AuSnAs (space group R3m); PBEsol; K_0 49 GPa
CsRb2AsF6 (space group R3); revTPSS (remark: doubtful: it includes the strain energy of another functional's geometry); formation energy per atom -2.49 eV atom⁻¹
Ac2SeSBr2 (space group P-4m2), +0.5% biaxial strain in the (001) plane; HSE06; calculated energy band gap 3.85 eV
Ta4ZnGeC2 (space group P-6m2); HSE06; density of states within about 0.2 eV of the Fermi energy 0.328 states/eV per atom
NaNO2 (space group Imm2), at 10 GPa; HSE06@PBE; calculated energy band gap 4.03 eV; vs expt.: NaNO2 (Imm2) at ambient pressure: optical gap = 3.14 eV (293 K)
MgSnP2 (space group I-42d); vdW-DF-cx; calculated minimum vertical band gap 1.216 eV
cristobalite-type AlPO4 (space group I-4), +0.75% uniaxial strain along [100]; HSE06 (remark: doubtful: two programs disagree under PBEsol); longest P bond length in the first coordination shell 1.519 angstrom
Al2GeO (space group I-42d); r²SCAN+rVV10; mean atomic volume 15.6 Å³ per atom
Bi7SbSe12 (space group Pm); r²SCAN+D3(BJ); volumetric mass density 7.428 g/cc; average nearest-neighbor distance 2.758 angstrom; length of lattice vector a 11.54 angstrom; b 4.103 angstrom; unit-cell edge length c 11.95 angstrom; β (conventional cell) 90.29 degrees
Sc2SnSiO7 (space group Cm), on the lattice of Sc2SnGeO7; r2SCAN; static dielectric constant 11.3
LaInO3 (space group P6_3/mmc), -2.4% biaxial strain in the (0001) plane; HSE06; strain perpendicular to the (0001) plane 2.825 %
In2Ga2Se2STe (space group Cm); SevenNet-0+D3(BJ) (machine-learned potential); modulus of rigidity (Hill average) 12.12 GPa; polycrystalline Young's modulus (Hill) 31.73 GPa; highest phonon frequency at q = 0 for the cell used in the calculation 270.2 cm^-1; mixing enthalpy with respect to Cm In2Ga2Se3Te and Cm In2Ga2S3Te 9.350 meV per atom; Poisson's ratio (Voigt–Reuss–Hill average) 0.309